Simulation summary

Q: What does r2SCAN meta-GGA give for La12Co5Au (space group C2/m)?
A: The volume is 28.3 Å³ per atom.

Task: estimate the r2SCAN+rVV10 result for CsBaAsSe4 (space group P21/m, monoclinic).
Answer: electron mass (along b) 0.39 m_e, electron mass (at 15° from c) 0.87 m_e and electron mass (at 15° from the normal to the bc plane) 1.4 m_e

Q: What does r2SCAN+rVV10 give for Ag2CdGeTe2Se2 (space group C2)?
A: The electron mass (at 12° from the normal to the ab plane) is 0.083 m_e, the electron mass (along b) is 0.084 m_e and the electron mass (at 12° from a) is 0.10 m_e.

Q: What does r2SCAN + SOC give for BaZn3Sn4O12 (space group Im-3, cubic)?
A: The valence spin splitting is 0.00 meV, the valence spin splitting coefficient α is 0.00 eV Å, the conduction spin splitting is 0.00 meV and the conduction spin splitting coefficient α is 0.00 eV Å.

Task: estimate the r2SCAN meta-GGA result for ScAu4Zn2Al (space group R-3m, rhombohedral).
Answer: electrons per atom (filled shells, Sc 3d) 2.0, band centre from the Fermi level (filled shells, Sc 3d) -2.57 eV, electrons per atom (filled shells, Au 5d) 9.7, band centre from the Fermi level (filled shells, Au 5d) -5.34 eV, electrons per atom (filled shells, Zn 3d) 10 and band centre from the Fermi level (filled shells, Zn 3d) -7.82 eV

Task: estimate the r2SCAN shifted to the HSE06 gap result for Na2VPN4 (space group I-4, tetragonal).
Answer: refractive index at 589 nm (across c) 2.52 and refractive index at 589 nm (along c) 2.48

Task: estimate the r2SCAN+rVV10 result for RbKAs3 (space group Fmmm, orthorhombic).
Answer: volume 32.7 Å³ per atom

Q: What does r2SCAN meta-GGA give for Nb3W (space group Fm-3m)?
A: The absorption of a small sphere in water (400 to 700 nm) is 12 μm²/μm³ and the absorption of a small sphere in water (700 to 1350 nm) is 4.7 μm²/μm³.

Q: What does r2SCAN meta-GGA give for PuGeON (space group Pmmn, orthorhombic)?
A: The sizes of spin moments (with spin-orbit coupling, Pu) is 3.99 μB and the net spin moment (with spin-orbit coupling) is 4.82 μB per formula unit.

Task: estimate the r2SCAN meta-GGA result for La5In2Sb (space group I4/mcm, tetragonal).
Answer: quadrupole coupling size (Sb) 134 MHz and highest NQR line (Sb) 40.3 MHz

Q: What does r2SCAN meta-GGA give for Zr3RhIr2 (space group Immm, orthorhombic)?
A: The bulk modulus is 190 GPa.

Task: estimate the r2SCAN + SOC result for SrAuScS3 (space group Pnma, orthorhombic).
Answer: r2SCAN gap with the coupling 0.25 eV